Computed values

Crystal, Case, Method, Shortest bond from adsorbate As to surface Co [Å]
"AsH3 adsorbed on bare CoSi2(111), ending in a Si-Co-Si trilayer", "coverage 0.91 per nm², intact", rev-vdW-DF2, 2.31